indium aluminum gallium nitride (InAlGaN₃) (No. 8) was studied in DFT (PBE), where its volume equals 12.7 Å³/atom.
the Ni-Cu-Ag-In compound Ni₆CuAg₂In₃ (No. 187) was studied in r2SCAN meta-GGA, where its volume equals 15.8 Å³/atom.
Within MACE-MPA-0+D3(BJ) (machine-learned potential), Hf₂AsO₂Br (No. 4) is found to have a volume of 16.2 Å³/atom.
ordered Ga₀.₅Al₀.₅N (No. 156) was studied in PET-OMAD-S (machine-learned potential), where its volume equals 10.9 Å³/atom.
Within MACE-MPA-0 (machine-learned potential), Cs2NaLiSiO4 (P1) is found to have a volume of 18.2 Å³/atom.
Within r2SCAN meta-GGA, ordered Si₀.₅Sn₀.₅ (No. 8) is found to have a volume of 26.9 Å³/atom.
Within DFT (PBE), ordered FeGe₀.₅Si₀.₅ (No. 4) is found to have a volume of 12.0 Å³/atom.
indium aluminum oxide (InAlO₃) (No. 146) was studied in DFT (PBEsol), where its volume equals 10.8 Å³/atom.